Computed values

Calculations on the (0001) surface of Ca2Ag6Zn [P-3m1] (12.1 Å film) with HSE12s (remark: doubtful: it includes the strain energy of another functional's geometry) yield a surface energy of 0.6 J/m².
Experiment gives PbTe (Fm-3m) a = 6.46 Å (cubic, 298 K) and a density of 8.164 g/cm³ (altaite, 293 K). Calculations on altaite (lead(II) telluride) with r²SCAN yield a lattice constant a of 6.535 Å, a density of 7.967 g/cm³, a mean distance to the nearest neighbour of 3.268 Å and a mean distance from Pb to its 6 nearest neighbours of 3.268 Å.
With PET-OMAD-S (machine-learned potential), we obtain for the (0001) surface of Ti3W4 [R-3m] (12.7 Å film) a surface energy of 3.3 J/m².
With HSE06, we obtain for Ga2NP (010) [Cm] (8.8 Å slab) an electron affinity of 3.9 eV.